Simulation summary

- R-Nb2O5, uniaxially strained by -2% along [010]: r2SCAN strain energy E_s 4.171 meV/atom, uniaxial stress σ (positive in tension) -4.686 GPa
- Ga3P2As in Imm2: GFN1-xTB (tight binding) volume 22.9 Å3/atom
- FePt2Ni2 in C2/m: r2SCAN total magnetic moment per atom 0.97 μB/atom
- MoAg3 in Pmmm: HSE06 (remark: doubtful) avg. Fermi velocity v_F 5.417 10⁵ m/s
- Ti3S4Se2 in P3m1, on the lattice of Ge3S4Se2: r2SCAN+rVV10 avg. NN distance r_NN 2.453 Å, avg. NN distance at the Ti site (6 neighbors) 2.471 Å
- PtAgIn6 in P-6m2: HSE12s+SOC volume 23.5 Å3/atom
- CuAu-ordered CuGaTe2: PET-OMAD-S+D3(BJ) (machine-learned potential) (remark: without LO-TO splitting) highest optical phonon frequency at Γ 229 cm⁻¹
- Cu2HgSnTeSe3 in Cm: r2SCAN formation energy from the elements -0.29 eV/atom
- Cs2RbIr3S6 in Cm: PBEsol relative permittivity ε_r (electronic contribution, averaged over directions) 9.374, zero-frequency electronic refractive index (directional average) 3.062
- Ag2ZnSiSe4 in I-4: PET-OMAD-S (machine-learned potential) C44 20.93 GPa, Poisson's ratio from the Hill-averaged bulk and shear moduli 0.370, isotropic aggregate V_P 3.865 km s⁻¹, transverse sound velocity v_t of the polycrystalline aggregate 1.756 km s⁻¹, elastic Debye temperature θ_D 205.8 K
- delafossite PdCoO2 in R-3m, at 10 GPa: SevenNet-l3i5 (machine-learned potential) volume 10.9 Å3/atom
- Ba2Sn3O8 in C2/m, biaxially strained by +1.5% in the (001) plane, cell otherwise fixed: rigid-ion Morse (force field) (remark: without LO-TO splitting) highest optical phonon frequency at Γ 724 cm⁻¹
- Pt3Ag in Cmmm: LDA formation energy from the elements -0.02 eV/atom
- InGaSSe in P3m1, -0.75% biaxial strain in the (0001) plane: CAM-B3LYP calculated direct band gap 4.040 eV
- Ga3PAsSb in Imm2: PBEsol incompressibility 67 GPa
- antiperovskite Sr3SnO in Pm-3m, -1.6% uniaxial strain along [001]: r2SCAN density 4.888 g/cm3, avg. NN distance r_NN 2.769 Å, shortest bond length from O to its first coordination sphere 2.532 Å, longest O bond length in the first coordination shell 2.582 Å, average lateral strain 0.342 % [experiment: unstrained Sr3SnO (perovskite type, Pm-3m): density 4.78 g/cm³]
- TiNbMoCu in F-43m: r2SCAN (remark: without LO-TO splitting) highest optical phonon frequency at Γ 237 cm⁻¹
- ScCu2Si2 in I4/mmm: SCAN electronic DOS in a window of about ±0.2 eV centered on the Fermi energy 0.208 states/eV per atom
- GeSi2 in I-4m2, +2.4% uniaxial strain along [001]: PBEsol on HSE06 bands with spin–orbit coupling direction-averaged hole drift mobility at 300 K 3815 cm² V⁻¹ s⁻¹, hole mobility along the stress direction at 300 K 3374 cm² V⁻¹ s⁻¹, mean hole mobility transverse to the applied stress at 300 K 4035 cm² V⁻¹ s⁻¹
- Cd3Zn3Te5Se in Cm: rVV10 volume 31.3 Å3/atom
- LaAg3Si in I4mm: PET-OMat-S (machine-learned potential) shear modulus (VRH average) 19.07 GPa, polycrystalline Young's modulus (Hill) 52.74 GPa, Poisson's ratio from the Hill-averaged bulk and shear moduli 0.383, isotropic aggregate V_P 3.644 km s⁻¹, transverse sound velocity v_t of the polycrystalline aggregate 1.588 km s⁻¹, elastic Debye temperature θ_D 191.9 K
- ordered InAs0.2Sb0.8 in I-4m2: PBEsol shear modulus (VRH average) 21.30 GPa, polycrystalline Young's modulus (Hill) 55.17 GPa, C11 77.48 GPa, C12 22.12 GPa, C13 35.31 GPa, C33 63.20 GPa
- Cu2CdSnTe4 in I-42m, uniaxially strained by +1.6% along [001]: HSE06 calculated band gap 0.71 eV
- Ca2Co2CSi in C2/m: PBEsol calculated band gap 0.00 eV
- HfNbN2 in Pmm2: TM electronic DOS in a window of about ±0.2 eV centered on the Fermi energy 0.551 states/eV per atom, avg. Fermi velocity v_F 3.293 10⁵ m/s
- GaAl4AsSb4 in R3m: PET-OMAD-S (machine-learned potential) volume 27.9 Å3/atom
- HfGe in Fm-3m: PBEsol volume 19.3 Å3/atom
- Bi2CrAlO6 in R3, fixed Bi2CrGaO6 cell: PBEsol+DMFT largest long-lived d-shell local moment in the paramagnetic state 2.920 Bohr magnetons, largest instantaneous d-electron local moment 3.054 Bohr magnetons
- ScIn2N3 in Immm: r2SCAN electron effective mass m* 0.15 m0
- KInO2 in P63/mmc: PBEsol (remark: doubtful: two programs disagree under PBEsol) lattice contribution to the c-axis thermal conductivity at 300 K 5.008 W/mK
- AgCu2InS4 in I-42m: BEEF-vdW volume 21.6 Å3/atom
- MnP-type NiSi in Pnma, +2% uniaxial strain along [100], other dimensions held: HSE06 electronic DOS in a window of about ±0.2 eV centered on the Fermi energy 0.208 states/eV per atom, strain energy E_s 4.446 meV/atom, uniaxial stress σ (positive in tension) 5.703 GPa